PBE0-D3(BJ) run on the gas-phase reaction MoO2Br2 → MoOBr2 + O finished: Mo-O bond length to the leaving ligand in the reactant = 1.661 Å, overall Wiberg-Mayer bond order between the leaving ligand and the rest of the complex = 1.88, relaxed force constant of the bond that breaks = 871 N/m, Bader charge of the leaving ligand in the reactant = -0.75 e, electronic dissociation energy to unrelaxed fragments = 618 kJ/mol
PBE0-D3(BJ) run on gas-phase reaction MoO2I2 → MoOI2 + O finished: Mo-O bond length to the leaving ligand in the reactant = 1.662 Å, overall Wiberg-Mayer bond order between the leaving ligand and the rest of the complex = 1.87, relaxed force constant of the bond that breaks = 859 N/m, Bader charge of the leaving ligand in the reactant = -0.76 e, electronic dissociation energy to unrelaxed fragments = 608 kJ/mol
PBE0-D3(BJ) run on gas-phase reaction MoCl2(OiPr)3 → MoCl2(OiPr)2 + OiPr finished: Mo-O bond length to the leaving ligand in the reactant = 1.843 Å, overall Wiberg-Mayer bond order between the leaving ligand and the rest of the complex = 1.04, relaxed force constant of the bond that breaks = 418 N/m, Bader charge of the leaving ligand in the reactant = -0.43 e, electronic dissociation energy to unrelaxed fragments = 349 kJ/mol
PBE0-D3(BJ) run on the gas-phase reaction MoCl2(OH)3 → MoCl2(OH)2 + OH finished: Mo-O bond length to the leaving ligand in the reactant = 1.856 Å, overall Wiberg-Mayer bond order between the leaving ligand and the rest of the complex = 1.03, relaxed force constant of the bond that breaks = 419 N/m, Bader charge of the leaving ligand in the reactant = -0.45 e, electronic dissociation energy to unrelaxed fragments = 396 kJ/mol
PBE0-D3(BJ) run on gas-phase reaction Mo(acac)3 → Mo(acac)2 + acac, acac: acetylacetonato finished: Mo-O bond length to the leaving ligand in the reactant = 2.068 Å, overall Wiberg-Mayer bond order between the leaving ligand and the rest of the complex = 0.90, Bader charge of the leaving ligand in the reactant = -0.70 e, electronic dissociation energy to unrelaxed fragments = 584 kJ/mol
PBE0-D3(BJ) run on gas-phase reaction MoO2(acac)2 → MoO(acac)2 + O, acac: acetylacetonato finished: Mo-O bond length to the leaving ligand in the reactant = 1.675 Å, overall Wiberg-Mayer bond order between the leaving ligand and the rest of the complex = 1.86, relaxed force constant of the bond that breaks = 818 N/m, Bader charge of the leaving ligand in the reactant = -0.80 e, electronic dissociation energy to unrelaxed fragments = 656 kJ/mol
PBE0-D3(BJ) run on gas-phase reaction MoO2Cl2(thf) → MoO2Cl2 + THF, thf: tetrahydrofuran finished: Mo-O bond length to the leaving ligand in the reactant = 2.408 Å, overall Wiberg-Mayer bond order between the leaving ligand and the rest of the complex = 0.16, relaxed force constant of the bond that breaks = 42 N/m, Bader charge of the leaving ligand in the reactant = 0.05 e, electronic dissociation energy to unrelaxed fragments = 84 kJ/mol